r2SCAN gives diffusion of the pair of substitutional Cl and a vacancy on Sc sites along the Σ5 (210)[001] symmetric tilt grain boundary in L12 Al3Sc (remark: not checked against measurements; a path might leave an antisite behind; may depend on the cell's width; a lower path may exist) a migration energy barrier in the [1-20] direction of 2.44 eV, a lowest activation energy for migration along the boundary minus that in the bulk of -0.55 eV and a migration barrier in the easiest direction minus the bulk's, plus the segregation energy of -2.46 eV.
r2SCAN+rVV10 predicts that an unsupported w-GaN(0001) film (P6_3mc, 6 cation layers) (2×2 cell, with 1 × (NH2⁻ added on the positive face and H⁺ added on the negative face) per 35 Å² cell) (remark: not checked against measurements; without spin, though a triplet is lower in r2SCAN+rVV10; it may have no barrier to the lower form; only metastable) has an ECoN in cation layer 1 (numbered from the positive face of the polarization) of 3.4, an ECoN in cation layer 2 (numbered from the positive face of the polarization) of 3.9, an ECoN in cation layer 3 (numbered from the positive face of the polarization) of 4.0, an ECoN in cation layer 4 (numbered from the positive face of the polarization) of 4.0, an ECoN in cation layer 5 (numbered from the positive face of the polarization) of 4.0 and an ECoN in cation layer 6 (numbered from the positive face of the polarization) of 3.8.
DD-PBE0 on HSE06 geometries predicts that interstitial H neighboring vanadium substituting for Si in 4H-CSi (4H polytype, charge 0, spin 1, on the quasi-cubic site of Si, about Cs symmetry, nucleus: C with 3 Si at 1.84 Å and 1 V at 1.97 Å, 1.97 Å from the atom with the most spin, mean of 2 alike) has a carbon-13 contact hyperfine coupling of -10.2 MHz, an axial component b of the carbon-13 hyperfine tensor (A∥ = a + 2b) of 1.52 MHz and a N↑ − N↓ in the atom's Voronoi cell of 0.001 electrons.
r2SCAN+rVV10 predicts that the band of the skeletal bend at Si bonded to three C and O (mixed with the rock of CH3 bonded to Si; one mode per cell) at the reacting site after the step O-H* + SiMe3(NMe2) → O-SiMe3* + HNMe2 on hydroxyl-covered monoclinic HfO2(001) with 7.6 bridged OH groups per nm² (1.1 nm² cell) (remark: such values missed their lab check in r2SCAN+rVV10; the product may have lower forms; less sure, as it couples to atoms that were held) has a harmonic vibrational frequency of 312 cm-1 and a harmonic frequency with H replaced by D of 282 cm-1.
DD-PBE0 on HSE06 geometries predicts that Pb on Zn's site in wurtzite ZnO (space group P63mc) (charge +1, spin 1/2, about C3v symmetry, nucleus: Zn with 4 O at 1.96 to 2.02 Å, 5.19 Å from the atom with the most spin) (remark: the isotropic part lacks core polarization) has a ⁶⁷Zn isotropic hyperfine interaction A_iso of 1.01 MHz and a ⁶⁷Zn anisotropic hyperfine constant b (A∥ = a + 2b) of 0.17 MHz.
harmonic transition-state theory on rev-vdW-DF2 predicts that the reaction Ru(EtCp)2* → Ru(cyclo[C(CHCH3)CHCHCHCH])(EtCp)* + H* on Ru(0001) precovered with 3.8 CO per nm² (1.59 nm² cell) (remark: this method missed its lab check on clean surfaces' barriers; any barrier to entering the layer is left out; may be too fast, as any rise to the separated fragments isn't counted) has a log10 γ (reaction probability per gas-phase collision with the surface, no blocking by the layer, 300 °C) of 0.0.
LC-ωPBE-D3(BJ)/SMD//B3LYP-D4 gives the oxidation of the Ge-Ge bond in the GeH2(OH)-GeH3 cluster (a model for germanium) by H2O2 in the presence of F⁻ in aqueous medium (3 further explicit waters, etchant at 1 mol/L, its parts already together, one-step oxidation) (remark: this method missed its lab check; the change with temperature is unreliable; ωB97M-V's barriers for Ge and SiGe are far above those from measured etch rates) a log10 of the reaction rate per bond in 1/s from the Eyring equation at 80 °C with the preassociated etchant complex at 1 M of -11.7.
ωB97M-V/SMD//B3LYP-D4 gives the aqueous Ge(OH)F2-SiH3 + F⁻ reaction (Ge–Si cleavage, SiGe cluster model) (3 further explicit waters, etchant at 1 mol/L, associative path) (remark: this method missed its lab check; no saddle was found, so a constrained structure stands in for it) an electronic energy of the Ge–F bond-forming first transition state with respect to the separated reactants of -46.1 kJ mol⁻¹.
harmonic transition-state theory on rev-vdW-DF2 predicts that the reaction Cu(C2H4)* → Cu* + C2H4* on Al/Cu-terminated θ-CuAl2(101) (remark: this method missed its lab check on barriers) has a base-10 logarithm of the forward reaction rate constant in s⁻¹ at 200 °C of 7.2, a base-10 logarithm of the forward reaction rate constant in s⁻¹ at 300 °C of 7.9, a base-10 logarithm of the forward reaction rate constant in s⁻¹ at 400 °C of 8.5 and a log₁₀(k_−1/s⁻¹), reverse step, per site with θ = 1 for each reacting adsorbate, T = 300 °C of 9.1.
HSE06 predicts that vanadium substituting for Ge in argutite (GeO2) (charge 0, spin 1/2, about D2h symmetry, nucleus: Ge with 6 O at 1.87 to 1.92 Å, 2.89 Å from the atom with the most spin, mean of 2 alike) (remark: the isotropic part lacks core polarization) has an isotropic hyperfine coupling A_iso of the ⁷³Ge nucleus of -25.9 MHz and an anisotropic ⁷³Ge hyperfine coupling constant b (A∥ = a + 2b) of -0.51 MHz.
PBEsol gives the band of the free N-H stretch of hydrogen-bonded NH2 bonded to Si (the higher in wavenumber of 2 such; one mode per cell) at the reacting site before the step N-H* + N-Hf(NH2)3* → (N)2Hf(NH2)2* + NH3 (earlier: HfCl4 binds at N-H and loses Cl as HCl, then NH3 replaces the grafted group's Cl with NH2, releasing HCl (three times)) on β-Si3N4(0001) functionalized with NH2 at 6.0/nm² and NH at 6.0/nm² (1.5 nm² cell) (remark: such values missed their lab check in r2SCAN+rVV10) a harmonic vibrational frequency of 3446 cm-1.
HSE06 gives an O atom (bonded to 2 Si at 1.57 to 1.68 Å with an angle of 132°; 2.9 Å from the defect's centre; 3.2 Å into the amorphous SiO2 from the interface at the Ga face (0001) of GaN) at an O vacancy (charge +2; 0.7 Å into the amorphous SiO2 from the interface at the Ga face (0001) of GaN) in a stack of GaN/SiO2 heterostructure formed on the polar surfaces of GaN (remark: one small model of the interface) a q_O (IAO, ground state) of -0.88 e.